First-principles data

formula; space group; case; functional; result
BaBePH; P3m1; (112̄0) facet, t_film = 9.9 Å; HISS; ionization potential 4.18 eV
Au₆Si; P4/mmm; neutral silicon vacancy (VSi), 28-atom supercell; r²SCAN; "mean outward shift of the defect site's first shell of neighbours -0.077 Å; largest shift of a host atom 0.078 Å"